First-principles data

1. sandwich of non-crystalline HfO2 between TiN(001) slabs (oxygen content raised by 5.2 atoms per nm²), Hf atom (bonded to 7 O at 2.06 to 2.34 Å and 1 N at 2.75 Å; bonded to the added N; 3.4 Å into the amorphous HfO2 from the electrode's outer plane) at N on O's site (2.1 Å into the amorphous HfO2 from the electrode's outer plane) in a stack: PBEsol ΔSCF on r2SCAN geometries (remark: atoms' shifts narrowly missed their lab check; one small model of the interface; the stack has a lower, rebuilt form; the oxide's binding energies are probably too high) difference of the Hf 4f binding energy from that of gaseous HfF4 (the solid's counted from the Fermi level, and the gas's from the vacuum level) -8.28 eV